First-principles data

borosilicate glass with an atomic ratio B:Si = 4:15 (modeled as Si30B8O72), reaction B-O + HCl → B-Cl + H-O of one molecule with one B-O bond, product structure for a typical bond of length 1.36 Å, where the B under attack has 3 O neighbors and the departing O has 1 B and 1 Si, at 149° to the bond by r2SCAN+rVV10 (remark: the glass is a bond-switching model; the attacked bond doesn't fully break) => distance between the attacked B and the leaving O 1.73 angstrom, d(B–Cl) between the attacked atom and the Cl from the molecule 1.85 angstrom, separation of the migrating hydrogen from the molecule-derived chlorine 3.18 angstrom, d(O_leaving–H_transferred) 0.97 angstrom
Ta-site Pt in amorphous Ta39Al14N47, mean of the per-site values by PBEsol on r2SCAN geometries (remark: not checked against measurements; a learned potential made the glass) => site-substitution energy against elemental bulk Pt and Ta 1.67 eV
Ca interstitial in a-LaAlO3, q = +2, midgap Fermi level, mean over the most stable site in each supercell by r2SCAN (remark: not checked against measurements; a learned potential made the glass) => formation energy in the Ca-rich limit (bulk Ca reference) -3.21 eV, solution energy relative to a free Ca atom -5.31 eV
Si(111), with one H on each top Si atom, etch step (*Si)2SiBr2 → the surface without it + SiBr2(g) (SiBr2 leaving; once the site has reacted with 1 HBr), 1.15 nm² cell by transition-state theory on rev-vdW-DF2//r2SCAN+rVV10 (remark: r2SCAN+rVV10 missed its lab check on barriers; the products lie above the transition state; the saddle may be that of another motion) => log10(k/s⁻¹) for barrier crossing at 25 °C -23.0, log10(k/s⁻¹) for barrier crossing at 250 °C -6.8, log10(k/s⁻¹) for barrier crossing at 600 °C 1.8
a shorted capacitor of wurtzite Al0.67Sc0.33N (0001) between Mo(110) electrodes, 8 cation planes thick, ordered alloy with zigzag chains of the rarer cation, bcc Mo strained to fit the film, abrupt single-domain model, with Pt in place of the metal of the electrode's first plane at its top interface, polarized away from the top interface, planes counted from the interface that the polarization points away from by r2SCAN+rVV10 (remark: not checked against measurements; an electrode reconstructed) => LDOS at EF (cation plane 1) 0.016 per eV per cation, LDOS at EF (cation plane 2) 0.0038 per eV per cation, LDOS at EF (cation plane 3) 0.00046 per eV per cation, LDOS at EF (cation plane 4) 0.00013 per eV per cation, LDOS at EF (cation plane 5) 0.00028 per eV per cation, LDOS at EF (cation plane 6) 0.0014 per eV per cation
lone H2 molecule on pristine, unsupported monolayer 1H-WS2, at the maximum of the minimum-energy path through the sheet by r2SCAN+rVV10 (remark: the gas bonds to the opening on its way, and may stay there; the molecule splits and forms again on the way) => maximum guest harmonic frequency in the rigid-sheet approximation 2471 cm-1, 2nd highest harmonic wavenumber of the guest with the sheet frozen 1810 cm-1, 3rd highest guest harmonic frequency in the rigid-membrane approximation 1007 cm-1, 4th highest harmonic vibrational frequency of the guest with the sheet fixed 561 cm-1, 5th highest harmonic vibrational frequency of the guest with the sheet fixed 502 cm-1, imaginary wavenumber along the reaction path (frozen sheet) 598 cm-1
InSb (110) surface, otherwise clean, reaction AsH3(g) + Cl* → AsH2* + HCl(g) (exchange with a surface group; the molecule's H atom bonds to the surface group's Cl atom, and the rest of the molecule stays on the surface) at a surface In atom, H on an adjacent Sb, 1.80 nm² surface cell by transition-state theory on rev-vdW-DF2//r2SCAN+rVV10 (remark: not checked against measurements; a higher saddle may lie on the way; the barrier may be largely the molecule's release from another site) => log10 of the rate in s⁻¹ per unoccupied site for gas-phase reactant at 1 Torr crossing the barrier at 300 °C -7.5, log10 of the rate in s⁻¹ per unoccupied site for gas-phase reactant at 1 Torr crossing the barrier at 400 °C -6.0, log10 of the rate in s⁻¹ per unoccupied site for gas-phase reactant at 1 Torr crossing the barrier at 500 °C -4.8, log k (base 10, s⁻¹) referenced to the adsorbed state, T = 300 °C -1.5, log k (base 10, s⁻¹) referenced to the adsorbed state, T = 400 °C 0.6, log k (base 10, s⁻¹) referenced to the adsorbed state, T = 500 °C 2.2
Ge, Ga–vacancy complex (Ga_{Ge}–V_{Ge}), charge-state-specific ground-state geometry by DD-r2SCAN (remark: the spin is unsure) => minimum principal component of the elastic dipole tensor, charge state -1, Fermi level at the valence band maximum (positive for expansion) -7.9 eV, intermediate principal value of the elastic dipole tensor (positive = expansive) for charge state -1, Fermi level at the VBM -4.3 eV, largest elastic dipole eigenvalue at charge -1, Fermi energy at the valence-band maximum (positive if the lattice expands) -4.3 eV
bare Pd(111) slab, surface Pd atom (bonded to H and 9 Pd; level with the adsorbate-free surface's top heavy atom; one of 3 alike) beside the adsorbed product of the step NH3 → NH2* + H* (NH3 dissociates at a bond to H), surface coverage 0.95 nm⁻² by r2SCAN on r2SCAN+rVV10 geometries (remark: the product may have lower forms) => ground-state q_Bader(Pd) 0.00 e, Bader charge of Pd with the core hole (hole charge included) 0.19 e
the first transition state in the aqueous oxidation of the Si-Si bond of Si(OH)3-Si(OH)3 (a cluster model of silicon) by HO2⁻, 3 further explicit waters, etchant at 1 mol/L, multistep oxidation; at this point: Si-O forms and H transfer by ωB97M-V/SMD//B3LYP-D4 => Si(central)–Si(leaving) Wiberg index 0.79, charge of the central Si in Knizia's intrinsic atomic orbital scheme 1.46 e, IAO charge q(Si) of the leaving atom 1.39 e
α-Ga2O3 (R-3c, no. 167), B at the Ga position (B_{Ga}), defect charge +4, B in a relaxed off-site position, scattering by free carriers excluded, 1e20 defects per cm³ by HSE06 (partly with r2SCAN force constants) + T-matrix and Boltzmann transport (remark: the same calculation in r2SCAN missed its lab check on dopants that give free carriers; the defect's scattering is probably a little low; rough, as an atom is too loosely held to be harmonic) => mean defect scattering rate of 1.5 THz phonons 200 ns⁻¹, mean defect scattering rate of 2 THz phonons 220 ns⁻¹, mean defect scattering rate of 3 THz phonons 200 ns⁻¹, mean defect scattering rate of 4 THz phonons 170 ns⁻¹, mean defect scattering rate of 6 THz phonons 180 ns⁻¹, mean defect scattering rate of 8 THz phonons 200 ns⁻¹
Al3Ru2 (I4/mmm, no. 139), vacancy-mediated vanadium diffusion, occupying the Al lattice site, associated with a missing Al atom by optB86b-vdW on r2SCAN geometries (remark: the same calculation in r2SCAN missed its lab check) => diffusion activation energy at constant vacancy concentration 0.87 eV